Computed values

RPBE ΔSCF on r²SCAN+rVV10 geometries run on bare (010) surface of NiSi (space group Pnma, b < a and b < c), F atom (in CH2F; bonded to C) of reacted CH2F2 (split into CH2F (on Si) and F (on Si)), 0.89 nm⁻² coverage (remark: its lab check passed, but had no case like this; the thin slab distorts; the surface is metastable, as it has a lower form; other products may be lower) finished: F 1s core-level binding energy (CLBE, Fermi-level reference, aligned to one measured peak) = 685.44 eV
PBEsol ΔSCF on r²SCAN+rVV10 geometries run on uncovered (110) face of molybdenum, F atom (bonded to 3 Mo of the surface) of reacted HF (split into F (on Mo) and H (on Mo)), 0.89 nm⁻² coverage (remark: its lab check passed, but had no case like this; other products may be lower) finished: F 1s core-level binding energy (CLBE, Fermi-level reference, aligned to one measured peak) = 684.71 eV
PBEsol ΔSCF on r²SCAN+rVV10 geometries run on β-Si3N4(0001) with 6.0 NH2 and 6.0 NH per nm², F atom (in F2Si; bonded to Si; one of 2 alike) of reacted SiF2 (turned into F2H2NSi (with NH2 from the slab, on Si)), coverage 0.67 per nm² (remark: its lab check passed, but had no case like this; other products may be lower) finished: F 1s core ionization energy (relative to the vacuum level of the surface with no adsorbate, calibrated using one experimental peak) = 690.14 eV
r²SCAN ΔSCF on r²SCAN+rVV10 geometries run on bare NiAl(110), F atom (in F5W; bonded to W, and to Al of the surface; F-W 2.12 Å, F-surface Al 1.83 Å) of reacted WF6 (split into F5W (on Al and Ni) and F (on Al)), coverage 1.08 per nm² (remark: its lab check passed, but had no case like this; other products may be lower) finished: F 1s core-level binding energy (CLBE, Fermi-level reference, aligned to one measured peak) = 684.99 eV
r²SCAN ΔSCF on r²SCAN+rVV10 geometries run on bare AlN(10-10), F atom (bonded to Si; one of 2 alike) of intact adsorbed SiF4, coverage 1.08 per nm² (remark: its lab check passed, but had no case like this; at best metastable, as a reacted form is lower; less sure, as electrons probably drifted into a level that the hole pulls down) finished: F 1s core ionization energy (relative to the vacuum level of the surface with no adsorbate, calibrated using one experimental peak) = 694.02 eV
r²SCAN ΔSCF on r²SCAN+rVV10 geometries run on Ir(111)-(2×2) with 0.25 ML of O in fcc sites, F atom (bonded to C) of intact adsorbed CF, 0.98 nm⁻² coverage (remark: its lab check passed, but had no case like this; at best metastable, as a reacted form is lower; a bond of the surface opens) finished: F 1s core-level binding energy (CLBE, Fermi-level reference, aligned to one measured peak) = 686.01 eV
r²SCAN ΔSCF on r²SCAN+rVV10 geometries run on amorphous Al2O3 with 7.2 F atoms/nm², surface F atom (bonded to 2 Al; 0.1 Å above the adsorbate-free surface's top heavy atom) beside reacted MoF6 (turned into F6MoO (with O from the slab, on Al)), 0.90 nm⁻² coverage (remark: its lab check passed, but had no case like this; one small patch, and a learned potential made the glass; the surface is metastable, as it has a lower form; other products may be lower) finished: F 1s core ionization energy (relative to the vacuum level of the surface with no adsorbate, calibrated using one experimental peak) = 692.54 eV
HSE06 ΔSCF on r²SCAN+rVV10 geometries run on H:Si0.5Ge0.5(100)-(2×1) with both atoms of every dimer singly H-terminated, F atom (bonded to Si of the surface; one of 2 alike) of reacted F2 (split into 2 × F (on Si)), 0.82 nm⁻² coverage (remark: one random arrangement of the alloy; other products may be lower) finished: F 1s core ionization energy (relative to the vacuum level of the surface with no adsorbate, calibrated using one experimental peak) = 690.61 eV
RPBE ΔSCF on r²SCAN+rVV10 geometries run on bare RuAl(110), F atom (bonded to Al and Ru of the surface; one of 2 alike) of reacted NF3 (split into N (on Al and Ru) and 3 × F (on Al and Ru)), coverage 1.00 per nm² (remark: its lab check passed, but had no case like this; other products may be lower) finished: F 1s core-level binding energy (CLBE, Fermi-level reference, aligned to one measured peak) = 684.01 eV
RPBE ΔSCF on r²SCAN+rVV10 geometries run on uncovered (0001) face of ruthenium, F atom (bonded to C; F-C 1.35 Å; one of 2 alike) of intact adsorbed hexafluorobutadiene, 0.99 nm⁻² coverage (remark: its lab check passed, but had no case like this) finished: F 1s core-level binding energy (CLBE, Fermi-level reference, aligned to one measured peak) = 685.96 eV
RPBE ΔSCF on r²SCAN+rVV10 geometries run on bare C54-TiSi2(001), F atom (bonded to Si and Ti of the surface; one of 2 alike) of reacted octafluorocyclobutane (split into F (on Ti), C4F5 (on Ti) and 2 × F (on Si and Ti)), coverage 0.64 per nm² (remark: its lab check passed, but had no case like this; the thin slab distorts; the surface is metastable, as it has a lower form; other products may be lower) finished: F 1s core-level binding energy (CLBE, Fermi-level reference, aligned to one measured peak) = 685.08 eV
HSE06 ΔSCF on r²SCAN+rVV10 geometries run on non-crystalline HfO2 carrying 6.7 OH per nm² of surface, F atom (bonded to 2 Hf of the surface) of reacted XeF2 (split into Xe (with no bond to the surface) and 2 × F (on Hf)), 0.84 nm⁻² coverage (remark: its lab check passed, but had no case like this; one small patch, and a learned potential made the glass; other products may be lower) finished: F 1s core ionization energy (relative to the vacuum level of the surface with no adsorbate, calibrated using one experimental peak) = 688.89 eV